Calculated properties

compound  case  theory  remark  result
clean Ru(0001) surface  reaction Ru(EtCp)2 → C14H17Ru* + H* (by C-H scission; Ru(EtCp)2 = bis(ethylcyclopentadienyl)ruthenium) at a full inhibitor layer of phenylphosphonic acid (bound by PhPO3H2 → PC6H6O3* + ½ H2; 1.9 per nm²), less one molecule per cell,, 10 Pa gas pressure, 1.57 nm² cell  transition-state theory on r2SCAN+rVV10  not checked against measurements; with estimated vibrations  Arrhenius activation energy of the reaction from the adsorbed state (250 °C) 0.07 eV; log10 of the prefactor of the reaction from the adsorbed state in s⁻¹ (250 °C) 13.1; log10 of the rate constant of the reaction from the adsorbed state in s⁻¹ (250 °C) 12.5; log10 of the reverse rate constant in s⁻¹ (250 °C) 6.5; log10 of the reaction probability per collision (250 °C) 0.0
amorphous Si3N4 film surface with NH2 and NH site densities of 4.3 and 4.3 nm⁻², respectively  reaction C4H11O3Si* + H2 → Si(nBu)(OH)3 + H* at a full inhibitor layer of butyltrihydroxysilane (bound by Si(nBu)(OH)3 + NH2* → SiC4H11O3* + NH3; 3.4 per nm²), 10 Pa gas pressure, 1.16 nm² cell  transition-state theory on ωB97M-V//r2SCAN+rVV10  r2SCAN+rVV10 missed its lab check on layers' densities and losses; its edge-sharing tetrahedra may be unusually reactive; one patch of a glass that a learned potential made; the slab has a lower form  Arrhenius activation energy of the reaction from the adsorbed state (250 °C) 2.99 eV; log10 of the rate constant of the reaction from the adsorbed state in s⁻¹ (250 °C) -18.1; log10 of the reverse rate constant in s⁻¹ (250 °C) -3.1; Arrhenius activation energy of desorption of the gaseous product (250 °C) 1.16 eV; log10 of the rate constant of desorption of the gaseous product in s⁻¹ (250 °C) 9.2; log10 of the reaction probability per collision (250 °C) -31.7
a-HfO2 slab with 6.7 surface OH per nm²  reaction O-H* + Hf(NO3)4 → O-Hf(NO3)3* + HNO3 at a full inhibitor layer of acetic acid (bound by AcOH + OH* → C2H3O2* + H2O; 6.7 per nm²), less one molecule per cell,, 10 Pa gas pressure, 1.19 nm² cell  transition-state theory on r2SCAN+rVV10  not checked against measurements; a surface atom is drawn up, over an unknown barrier; from a constrained structure, not a true saddle; one patch of a glass that a learned potential made; with estimated vibrations  Arrhenius activation energy of the reaction from the adsorbed state (250 °C) 1.25 eV; log10 of the prefactor of the reaction from the adsorbed state in s⁻¹ (250 °C) 13.1; log10 of the rate constant of the reaction from the adsorbed state in s⁻¹ (250 °C) 1.0; log10 of the reverse rate constant in s⁻¹ (250 °C) 9.0; log10 of the reaction probability per collision (250 °C) -4.6
clean Cu(111) surface  reaction [C6H6N]* + SiH(NMe2)3 → NMe2* + [C6H6N]SiH(NMe2)2 (SiH(NMe2)3 = tris(dimethylamino)silane) at a full inhibitor layer of aniline (bound by aniline → C6H6N* + ½ H2; 5.4 per nm²), 10 Pa gas pressure, 1.48 nm² cell  transition-state theory on optB88-vdW//r2SCAN+rVV10  not checked against measurements; a higher saddle may lie on the way; a surface atom is drawn up, over an unknown barrier; an inhibitor lifts off the surface, over an unknown barrier; from a constrained structure, not a true saddle; with estimated vibrations  Arrhenius activation energy of the reaction from the adsorbed state (250 °C) 1.78 eV; log10 of the rate constant of the reaction from the adsorbed state in s⁻¹ (250 °C) -5.0; log10 of the reverse rate constant in s⁻¹ (250 °C) 6.5; log10 of the reaction probability per collision (250 °C) -18.5